First-principles data

At the r²SCAN+rVV10 level, Si0.5Ge0.5(100)-(2×1) with one H per dimer atom, after adsorption of 1.6 HCl per nm² (1.23 nm^2 surface supercell) (remark: a rebuilt layer, which a real surface needn't reach; one random arrangement of the alloy) shows a broken back-bond count per simulation cell of 2.
At the rev-vdW-DF2 level, Si2H6 adsorbed on bare NiSi(010), in the setting Pnma, whose b is the shortest axis (coverage 0.89 per nm², intact) (remark: the thin slab distorts; the surface is metastable, as it has a lower form; at best metastable, as a reacted form is lower in r2SCAN+rVV10) shows a min. d(Si–Ni), adsorbate Si to surface Ni of 2.30 Å.
According to HSE06 on r²SCAN geometries, an In atom (bonded to 6 O at 2.14 to 2.24 Å) in amorphous InGaZnO4 generated with a cooling rate of 270 K/ps (undefected host, quenched structure no. 3) (remark: such values missed their lab check, which had only other elements; a learned potential made the glass) has a C_Q (e²qQ/h) of ¹¹⁵In of -87 MHz.
At the ωB97M-V//ωB97X-D3(BJ) level, the gas-phase dissociative ionization e⁻ + Hf(NMe2)3(OiPr) → Hf(NMe2)2(OiPr)⁺ + NMe2 + 2 e⁻ (remark: not checked against measurements) shows a 0 K thermochemical limit for the reaction of 9.48 eV.